First-principles data

HSE predicts that boron-site chromium (CrB) in BN (boron nitride) (F4̄3m) (charge 0, spin 3/2, about C2v symmetry, nucleus: B with 4 N at 1.53 to 1.58 Å, 2.66 Å from the atom with the most spin, mean of 4 alike) (remark: the sign means little, as η is near 1) has a ¹¹B nuclear quadrupole coupling eQV_zz/h of -0.22 MHz and an EFG asymmetry (V_xx − V_yy)/V_zz of 0.92.